compound & space group & case & theory & remark & result \\
\hline
hydroxylated α-cristobalite SiO$_2$(101) (single silanols, 4.9 OH/nm²) & - & O atom (in C2H6InO3; bonded to 2 O) of the adsorbed product of the step O-InMe2* + O3 → O-InMe(OOOMe)* (earlier: InMe3 binds at O-H and loses Me as CH4), coverage = 0.61/nm2 & r2SCAN ΔSCF on r2SCAN+rVV10 geometries & not checked against measurements; the product may have lower forms & core-level O 1s binding-energy shift (relative to O bonded to 2 O in gaseous O3) -6.85 eV; initial-state part of the O 1s shift (relative to O bonded to 2 O in gaseous O3) -4.77 eV; final-state (screening) part of the O 1s shift (relative to O bonded to 2 O in gaseous O3) -2.08 eV \\
diamond cubic Si & Fd-3m & interstitial C, with the pure elements as reservoirs & rev-vdW-DF2 with HSE06 band edges & a lower state may be missing; not checked against measurements & formation energy ΔE$_f$ with the Fermi level at the center of the bandgap 3.56 eV; defect charge state q (E$_F$ at midgap) 0.00 e \\
copper & Fm$\bar{3}$m & solute element Ag at the (111)-oriented free surface, surface: vicinal (332) (unreconstructed), step: B (close-packed, triangular microfacet), terrace width: 11.7 Å, line density: 1 Ag/7.6 Å of step, site: substitutional Ag_Cu (top layer, step foot) & GGA-PBEsol & converged only to about 0.04 eV & ΔΦ relative to the clean surface 0.05 eV \\
thermal atomic layer deposition of Ni$_2$Si on the Ni-terminated (100) surface of δ-Ni$_2$Si (lattice parameters b < a < c) by sequential exposure to NiCl$_2$ and SiH$_3$CH$_3$ & - & doses: 10 Pa for 2 s then 100 Pa for 10 s, with 5 s purges & a mean-field microkinetic model on optB88-vdW//rev-vdW-DF2 (worse than guessing on published processes) & this model missed its lab check; growth from the precursor alone may be false; some by-products' volatility is assumed; saturation is unsure, as dense layers rebuild the surface; unlimited, CVD-like growth from an endless supply of gas, off the film's composition, with solid NiCl2 favoured; the amount may depend on the film's assumed reach & net per-cycle Ni growth at 200 °C 30 atoms/nm²; net per-cycle Si growth at 200 °C 60 atoms/nm² \\